Calculations on interstitial C in β-Si3N4 (P63/m) (charge +4, Cs symmetry) with HSE06 at r²SCAN's lattice yield an average distance between the defect C atom and 3 neighboring N atoms of 1.356 Å.